{"formula": "orthorhombic AsCu₂Hf₂PSiSn", "sg": "I2₁2₁2₁, orthorhombic", "xc": "HSE06", "remark": "doubtful: it includes the strain energy of another functional's geometry", "enthalpy of mixing ΔH_mix from the P4̄m2 end members Hf₂Cu₂SnSiAs₂ and Hf₂Cu₂SnSiP₂ [meV atom⁻¹]": 5.106}